crystal, system, method, remark, result
"SiH3Cl(ad) → SiH2Cl(ad) + H(ad) on RuSi(110) (CsCl prototype, Ru/Si-terminated) with TMM precoverage 2.1 nm⁻²", "0.97 nm² cell, tmm: trimethylenemethane", r²SCAN+rVV10//rev-vdW-DF2, the same calculation in rev-vdW-DF2 missed its lab check on clean surfaces' barriers, reverse activation barrier from the separately adsorbed products 0.58 eV; energy of the transition state relative to the gas-phase reactant -1.55 eV
formation of SiH3SiHSiH3* and H* from Si3H8* on the Ni/Si-terminated NiSi(111) slab with PF3 preadsorbed at a surface density of 2.6 nm⁻², 1.16 nm² surface supercell, rev-vdW-DF2, this method missed its lab check on clean surfaces' barriers, reverse activation barrier from the separately adsorbed products 1.52 eV
the reaction SiH3Cl* → SiH2Cl* + H* on Si-terminated MnP-type RhSi(011) (axes b < a < c) precovered with 4.4 CH2CHCH2 per nm², 1.58 nm² cell, RPBE//rev-vdW-DF2, "the layer rearranges into a higher form than its reference, and a lower one may exist; DFT didn't follow the whole path", reverse activation barrier from the separately adsorbed products 1.38 eV; energy of the transition state relative to the gas-phase reactant 1.53 eV
Langmuir–Hinshelwood step H2O* + F* → HF* + OH* on the (0001) surface of Ru precovered with 11.8 F per nm², 1.02 nm² surface supercell, RPBE//rev-vdW-DF2, an adsorbed state may be short-lived, reverse activation barrier from the separately adsorbed products 0.50 eV
surface dissociation of HI* to H* + I* on Mo(321) precovered by iodine (6.3 atoms nm⁻²), 1.11 nm² surface supercell, optB88-vdW//rev-vdW-DF2, the same calculation in rev-vdW-DF2 missed its lab check on clean surfaces' barriers, reverse activation barrier from the separately adsorbed products 1.92 eV
the reaction CH3CH2OH* → CH3CHOH* + H* on Rh(111) precovered with 9.9 F per nm², 1.01 nm² cell, r²SCAN+rVV10//rev-vdW-DF2, "the same calculation in rev-vdW-DF2 missed its lab check on clean surfaces' barriers; includes a transfer of charge that depends on the cell, and is probably overstated; the slab's lower magnetic state isn't used", reverse activation barrier from the separately adsorbed products 1.04 eV
reaction SiCl* + H* → HCl* + Si* on Ni-terminated δ-Ni2Si(100) (axes b < a < c) precovered with 15.3 Si per nm², 1.05 nm² surface supercell, optB88-vdW//rev-vdW-DF2, "the same calculation in rev-vdW-DF2 missed its lab check on clean surfaces' barriers; the barrier may be too high, as the path starts above the reactants' lowest state", reverse activation barrier from the separately adsorbed products 0.47 eV
dissociation of Si3H8* into SiH3SiH2* and SiH3* on the Si-terminated TaSi2(10-12) slab precovered by N(CH3)2 at 3.9 per nm², 1.53 nm² surface supercell, optB88-vdW//rev-vdW-DF2, "the same calculation in rev-vdW-DF2 missed its lab check on clean surfaces' barriers; the surface itself rearranges; an adsorbed state may be short-lived; the layer rearranges into a higher form than its reference, and a lower one may exist; only an estimate, as no saddle converged", reverse activation barrier from the separately adsorbed products 2.07 eV
dissociation of SiH2I2* into SiHI2* and H* on the Si-terminated NbSi2(10-12) surface precovered with 13.7 Si atoms/nm², 1.53 nm² surface supercell, RPBE//rev-vdW-DF2, the layer has a lower arrangement that the search missed, reverse activation barrier from the separately adsorbed products 1.44 eV; energy of the transition state relative to the gas-phase reactant 0.91 eV
bond-breaking step CH3CH2OH* → CH2CH2OH* + hydrogen adatom on iridium (111) with a preadsorbed CH2CHCH2 density of 2.9 nm⁻², 1.03 nm² surface supercell, RPBE//rev-vdW-DF2, -, reverse activation barrier from the separately adsorbed products 0.80 eV
reaction CO2* → CO* + O* on Si-terminated tetragonal MoSi2(112) precovered with 9.7 CO per nm², 1.24 nm² surface supercell, RPBE//rev-vdW-DF2, "the surface itself rearranges; the layer rearranges into a lower form than its reference; an adsorbed state may be short-lived; the layer has a lower arrangement that the search missed; the layer rearranges into a higher form than its reference, and a lower one may exist; may include a further rebuilding of the surface; the products may have a lower form, or attract", reverse activation barrier from the separately adsorbed products 0.25 eV
SiH2Cl2* scission to SiH2Cl* + Cl* on Si-terminated PtSi (011) (axis convention b < a < c) precovered by 5.1 F nm⁻², 1.58 nm² surface supercell, rev-vdW-DF2, "this method missed its lab check on clean surfaces' barriers; the surface itself rearranges; the layer rearranges into a higher form than its reference, and a lower one may exist", reverse activation barrier from the separately adsorbed products 0.85 eV